Within r2SCAN+D3(BJ)-ATM, C substituting for P in Al₆N₅P [P31m] (1 out of 6) is found to have a total magnetic moment per cell of 1 μ_B and a highest spin moment of any atom of 0.336 μ_B.
Within LDA+U, Re substituting for Si in zinc silicate phase II (1 out of 4) is found to have a total magnetic moment per cell of 1.073 μ_B and a highest spin moment of any atom of 0.783 μ_B.
Within MS0, Ru substituting for Ti in Ruddlesden-Popper strontium orthotitanate (1 out of 5) is found to have a total magnetic moment per cell of 2 μ_B and a highest spin moment of any atom of 1.425 μ_B.
As substituting for S in BaAl2S2Se2 [Cccm] (1 in 8) was studied in mBEEF, where its total magnetic moment per cell equals 1 μ_B and its highest spin moment of any atom equals 0.350 μ_B.